DFT results

wurtzite GaN [P63mc], Mn on Ga's site next to interstitial F, charge 0, spin 3/2, about Cs symmetry, nucleus: Ga with 4 N at 1.94 to 1.98 Å, 3.22 Å from the atom with the most spin, mean of 2 alike; DD-PBE0 on HSE06 geometries (remark: the isotropic part lacks core polarization); A_iso(⁶⁹Ga): 19.3 MHz; b(⁶⁹Ga) (axial hf term, A∥ = a + 2b): 1.22 MHz